{"compound": "2H-MoS2", "space_group": "P63/mmc", "system": "As on Mo's site", "method": "r2SCAN+rVV10 with HSE06 band edges", "remark": "a charge may not be stable; this method missed its lab check", "lowest stable charge [e]": -2}
{"compound": "monoclinic B4C (tetraboron carbide)", "space_group": "Cm", "system": "As interstitial (As_i)", "method": "r2SCAN with HSE06 band edges", "remark": "a lower state may be missing; a further charge may be stable", "lowest stable charge [e]": -3}
{"compound": "hexagonal La2O3", "space_group": "P-3m1", "system": "interstitial Ru", "method": "r2SCAN with HSE06 band edges", "remark": "a lower state may be missing; a further charge may be stable", "lowest stable charge [e]": 0.00}
{"compound": "3C-carborundum", "system": "La dopant on a Si site (La_Si)", "method": "HSE06", "remark": "a further charge may be stable; not checked against measurements", "lowest stable charge [e]": -1}
{"compound": "orthorhombic ordered Hf0.5Zr0.5O2", "space_group": "Cmmm", "system": "Ta interstitial (Ta_i)", "method": "HSE06", "remark": "a lower state may be missing; a charge may not be stable; the carriers may be the host's own; a further charge may be stable; this method missed its lab check", "lowest stable charge [e]": -3}
{"compound": "ferroelectric orthorhombic zirconium oxide", "system": "F interstitial (F_i)", "method": "DD-RSH-CAM", "remark": "a lower state may be missing; a further charge may be stable; this method missed its lab check", "lowest stable charge [e]": -1}
{"compound": "2H-tungsten(IV) selenide", "space_group": "P63/mmc", "system": "Cr interstitial (Cr_i)", "method": "DD-RSH-CAM", "remark": "a lower state may be missing; this method missed its lab check", "lowest stable charge [e]": 0.00}